DFT results

amorphous SiO2 with 4.1 OH per nm², carrying the product of O-H* + MoOF4 → O-MoOF3* + HF, reaction MoOF3* + H2 → MoHF3(OH)*, 1.45 nm² cell by optB88-vdW//r²SCAN+rVV10 (remark: not checked against measurements; one patch of a glass that a learned potential made; the slab has a lower form) -> activation barrier (from the adsorbed state) 2.43 eV, transition-state energy (relative to the separated reactants) 2.27 eV, reaction energy (from the separated reactants to the adsorbed products) 1.29 eV
Si(111) surface with each topmost Si atom bonded to one H atom, etch step (*Si)SiH2Cl + HCl(g) → *SiH + SiH2Cl2(g) (HCl breaking the last Si-Si back bond), in-plane cell area of 1.15 nm² by HSE06-D3(BJ)//r²SCAN+rVV10 with a CCSD(T) cluster correction (remark: r2SCAN+rVV10 missed its lab check on barriers) -> activation barrier (from the adsorbed state) 1.77 eV, transition-state energy (relative to the separated reactants) 1.57 eV, reverse barrier (from the adsorbed products) 2.39 eV
(001)-oriented Si with an otherwise H-saturated 2×1 surface reconstruction, reaction F* + H* → HF(g) (recombinative desorption) at the two atoms of one dimer (Si-F and Ge-H), simulation cell of area 2.36 nm² by r²SCAN+rVV10 (remark: this method missed its lab check on barriers) -> activation barrier 2.55 eV, reverse barrier (from the adsorbed products) 0.02 eV, overall barrier (largest rise from any state to a later one, desorption included) 2.87 eV
β-Si₃N₄ (0001) surface with NH₂ and NH densities of 6.0 and 6.0 nm⁻², respectively, reaction Hf-N-H* + SiH2I2 → Hf-N-SiH2I* + HI (next cycle's ligand exchange; following N-H* + HfCl4 → N-HfCl3* + HCl and then N-HfCl3* + NH3 → N-HfCl2(NH2)* + HCl and then N-HfCl2(NH2)* + NH3 → N-HfCl(NH2)2* + HCl and then N-HfCl(NH2)2* + NH3 → N-Hf(NH2)3* + HCl; the grafted Hf is bonded to one N and two NH2 of the surface), surface supercell of 1.50 nm² by rev-vdW-DF2//r²SCAN+rVV10 (remark: r2SCAN+rVV10 missed its lab check on barriers; a higher saddle may lie on the way) -> activation barrier (from the adsorbed state) 1.47 eV, transition-state energy (relative to the separated reactants) -0.27 eV, reverse barrier (from the adsorbed products) 1.88 eV, overall barrier (largest rise from any state to a later one, desorption included) 1.80 eV